DFT results

compound & system & theory & remark & result \\
\hline
V_O + N near the interface of a-HfO$_{2}$ on a-SiO$_{2}$ (model 2) & 1.0 Å into the amorphous HfO2 from interface 1 & HISS & one site in one model; a lower structure may be missing; not checked against measurements & ΔE$_{pass}$ relative to N$_{2}$ molecules, E$_{F}$ at mid-gap of a-HfO$_{2}$ (negative = exothermic) 0.74 eV; ΔE$_{pass}$ for NH$_{3}$ → passivated defect + 3/2 H$_{2}$, E$_{F}$ at midgap of a-HfO$_{2}$ (negative = exothermic) 1.96 eV \\
an O vacancy with added N near the interface of amorphous SiO2 on amorphous InGaZnO4 & 3.1 Å into the amorphous InGaZnO4 from interface 2 & r2SCAN meta-GGA & one site in one model; a lower structure may be missing; the passivant doesn't stay bonded at the defect; includes a wider rearrangement of the stack; an unsure charge correction; its depth differs with its charge; not checked against measurements & ΔE$_{pass}$ relative to N$_{2}$ molecules, E$_{F}$ at mid-gap of a-InGaZnO$_{4}$ (negative = exothermic) 1.34 eV; ΔE$_{pass}$ for NH$_{3}$ → passivated defect + 3/2 H$_{2}$, E$_{F}$ at midgap of a-InGaZnO$_{4}$ (negative = exothermic) 2.33 eV \\